HISS predicts that S2Se2V5 (C2/m) (remark: doubtful: it includes the strain energy of another functional's geometry) has an alloy formation enthalpy from the I4/m parent compounds V5Se4 and V5S4 of -3.766 meV atom⁻¹.